First-principles data

* zirconium cobalt arsenide Zr₆CoAs₂ (P-62m, no. 189), compare: mixture: PBEsol against the same mixture relaxed again energy in PBEsol above the mixture of its competing phases -33 meV per atom